| Crystal | Symmetry | Case | Theory | Remark | Result |
|---|---|---|---|---|---|
| monoclinic HfO2 | P21/c, monoclinic | Ru substituting for Hf | r2SCAN meta-GGA | - | d_min(Ru–O), q = -4 2.06 Å; magnitude of the Ru displacement from its lattice site for defect charge -4 0.55 Å |
| ZrO2 | P42/nmc | Ru on Zr's site | r2SCAN meta-GGA | - | d_min(Ru–O), q = +4 1.83 Å; magnitude of the Ru displacement from its lattice site for defect charge +4 0.17 Å; d_min(Ru–O), q = -1 2.03 Å; magnitude of the Ru displacement from its lattice site for defect charge -1 0.31 Å; d_min(Ru–O), q = -4 2.03 Å; magnitude of the Ru displacement from its lattice site for defect charge -4 1.25 Å |
| zincite (ZnO) | - | interstitial Ru atom | DD-RSH-CAM | this charge state isn't settled | d_min(Ru–O), q = +4 1.87 Å; d_min(Ru–O), q = +3 1.98 Å; d_min(Ru–O), q = +2 2.10 Å; d_min(Ru–O), q = +1 1.91 Å; d_min(Ru–O), q = 0 1.90 Å |
| bromellite (BeO) | - | interstitial Ru atom | DD-RSH-CAM | - | d_min(Ru–O), q = +5 1.85 Å; d_min(Ru–O), q = +4 1.84 Å; d_min(Ru–O), q = +3 1.94 Å; d_min(Ru–O), q = +2 2.00 Å; d_min(Ru–O), q = +1 2.04 Å; d_min(Ru–Be), q = 0 1.90 Å |